crystal	space group	system	method	E_surf [J/m2]
Mn1 Ta2 V3	R-3m	(10-17) facet, non-spin-polarized	PBEsol	3.59
Cu2 In2 S1 Te3	C2	(001) facet	r2SCAN+rVV10	0.57